DFT results

We ran hybrid DFT (HSE06) on MgTiIrRh in F-43m and found that its atomic volume is 14.4 Å^3/atom.